DFT results

| compound | symmetry | method | result |
|---|---|---|---|
| orthorhombic B7 Nb3 V1 | Cmcm | r2SCAN meta-GGA | mean Nb Bader volume 12.1 Å³; mean V Bader volume 7.9 Å³; mean B Bader volume 8.3 Å³ |
| triclinic La1 O20 Zr9 | P1 | r2SCAN meta-GGA | conduction-band density-of-states effective mass 5.3 m_e; 300 K effective density of conduction-band states NC 3.1e+20 cm^-3; energy distance to the next-lowest conduction band with the same spin orientation 3.05 eV; opposite-spin CB edge relative to the overall CB minimum 3.11 eV; effective mass of holes 9.1 m_e; density of states effective mass of holes 9.1 m_e |
| monoclinic UMo₅O₁₆ | - | HSE06 hybrid DFT | theoretical band gap Eg 1.68 eV |
| orthorhombic Ga2 Ge1 S24 V12 | Imm2 | r2SCAN meta-GGA | first-order pressure coefficient of the electronic gap 3.7 meV/GPa; theoretical change in band gap per unit volumetric strain -0.27 eV; relative change in magnetic moment per unit volumetric strain, (dM/M)/(dV/V) 0.73; bulk modulus under hydrostatic loading 72.7 GPa |
| Ba6Ni2In | Immm | r2SCAN meta-GGA | saturation magnetic polarisation Js 0.053 T; spin polarization ratio at the Fermi level -37 % |
| rhombohedral Mg1 O6 W1 Zn2 | R3 | HSE06 hybrid DFT | theoretical band gap Eg 4.18 eV |
| trigonal Am1 F6 Li1 V1 | P3̄1c | HSE06 hybrid DFT | theoretical smallest direct gap 0.65 eV |
| triclinic C₂₄H₄₂As₂Cl₂Pd | P1̄ | HSE06 hybrid DFT | theoretical band gap Eg 3.55 eV |
| LaPrBr5 | P21/m | r²SCAN+rVV10 | electron effective mass me* along the b direction 1.1 m_e; me* along [101] 3.2 m_e; me* (28° from [101̄]) 33 m_e |
| hexagonal Sc5 Sn3 | P6₃/mcm | r2SCAN meta-GGA | Vzz(Sn) 12.0 ×10²¹ V/m²; asymmetry parameter of the electric field gradient at Sn 0.21 |
| monoclinic Co1 Ga2 Mg1 | P2₁/c | r2SCAN meta-GGA | mean Bader charge on magnesium atoms 1.58 e; mean Bader charge on cobalt atoms -1.01 e; mean Bader charge on gallium atoms -0.29 e |
| tetragonal Pt6 V1 Y1 | P4/mmm | r2SCAN meta-GGA | formation energy per atom -0.77 eV/atom |
| Sr2LaWO6 | C2/m | r²SCAN+U | cell volume per atom 15.1 Å³ per atom |
| tetragonal Ag3 Al1 | I4/mmm | r2SCAN meta-GGA | Vzz(Al) -0.04 ×10²¹ V/m²; asymmetry parameter of the electric field gradient at Al 0.00; Al NQCC (absolute value) 0.149 MHz; position of the highest-frequency peak in the aluminum NQR spectrum 0.045 MHz |
| orthorhombic ordered W₀.₃₇₅Mo₀.₆₂₅ | Pmm2 | r2SCAN meta-GGA | unscreened free-electron (Drude) plasma energy 7.75 eV; minimum unscreened plasma energy over polarizations 7.69 eV; energy of the lowest plasmon mode 10.96 eV; solar absorptance of an opaque sample 35 %; daylight transmittance of a 10 nm film 15 %; spectral extent of optical hyperbolicity 0.00 eV |
| tetragonal Co2 Ge2 Tm1 | I4/mmm | r2SCAN meta-GGA | reflectivity (450 nm) 45 %; reflectivity (550 nm) 41 %; reflectivity (633 nm) 47 %; reflectivity (650 nm) 48 % |
| cubic Cl6 Cs2 K1 Tl1 | Fm3̄m | r²SCAN+rVV10 | mean Cs Bader volume 41.9 Å³; mean K Bader volume 18.6 Å³; mean Tl Bader volume 17.0 Å³; mean Cl Bader volume 35.0 Å³ |
| quadruple perovskite GdCu₃Fe₄O₁₂ | - | r²SCAN+U shifted to the HSE06 gap | direct-transition absorption coefficient α(589 nm) 2.2 per μm; ideal solar cell efficiency η (thickness L = 0.5 μm, direct absorption) 20.8 % |
| triclinic Cs1 S1 Se2 V1 | P1̄ | r²SCAN+rVV10 | CBM effective mass 5.60 m_e |
| orthorhombic Al1 Au3 V12 | Pmmm | r2SCAN meta-GGA | vanadium 3d density of states at the Fermi energy per eV per vanadium atom 1.14; gold 5d density of states at the Fermi energy per eV per gold atom 0.19; aluminum 3p density of states at the Fermi energy per eV per aluminum atom 0.19 |
| Rb3Cu3As2 | R-3m | r²SCAN+rVV10 | cell volume per atom 26.3 Å³ per atom |
| monoclinic La2 Rh1 Si1 | P2₁/m | r2SCAN meta-GGA | number of 5d electrons per lanthanum atom in filled states 2.2; occupied La 5d band center relative to the Fermi level -2.00 eV; number of 4f electrons per lanthanum atom in filled states 0.2; occupied La 4f band center relative to the Fermi level -1.74 eV; number of 4d electrons per rhodium atom in filled states 8.3; occupied Rh 4d band center relative to the Fermi level -2.71 eV |
| tetragonal ordered Mg₀.₅Zn₀.₅SiP₂ | I4̄ | r2SCAN meta-GGA | stiffness coefficient c16 -0.8 GPa |
| tetragonal Hf1 Mn1 O6 Sn1 | P4₂nm | r²SCAN+U | conduction-band density-of-states effective mass 1.3 m_e; 300 K effective density of conduction-band states NC 3.8e+19 cm^-3; energy distance to the next-lowest conduction band with the same spin orientation 0.03 eV; effective mass of holes 1.9 m_e; density of states effective mass of holes 1.8 m_e; effective density of states at the valence band edge at 300 K 6.1e+19 cm^-3 |
| C20H32O6 | C2 | r²SCAN+rVV10 | cell volume per atom 8.3 Å³ per atom |
| orthorhombic Cu2 Ga3 Mg3 | Cmcm | r2SCAN meta-GGA | mean Bader charge on magnesium atoms 1.57 e; mean Bader charge on copper atoms -0.99 e; mean Bader charge on gallium atoms -0.91 e |
| tetragonal As1 In2 Sr5 | I4/mcm | r2SCAN meta-GGA | Vzz(In) -13.2 ×10²¹ V/m²; asymmetry parameter of the electric field gradient at In 0.55; In NQCC (absolute value) 247 MHz; position of the highest-frequency peak in the indium NQR spectrum 40.2 MHz; Vzz(As) 2.53 ×10²¹ V/m²; asymmetry parameter of the electric field gradient at As 0.00 |
| rhombohedral Br6 K2 Li1 Sb1 | R3̄ | r²SCAN+rVV10 | conduction-band effective mass parallel to the ab plane 0.99 m_e; electron effective mass along [001] 0.88 m_e |
| tetragonal Ir1 Rh1 Sn2 Sr1 | P4/nmm | r2SCAN meta-GGA | number of 5p electrons per tin atom in filled states 2.8; occupied Sn 5p band center relative to the Fermi level -3.30 eV |
| YSc3Ag4 | P4/mmm | r2SCAN meta-GGA | spectral extent of optical hyperbolicity 0.00 eV; mean imaginary part of the interband dielectric function from 800 to 2500 nm 23 |
| Sr3Al2Ge3 | Cmcm | r2SCAN meta-GGA | distance between the nearest aluminum and germanium atoms 2.60 angstrom; distance between the nearest strontium and germanium atoms 3.03 angstrom |
| hexagonal Ce1 Ir3 Si2 | P6/mmm | r2SCAN meta-GGA | theoretical band gap Eg 0.00 eV |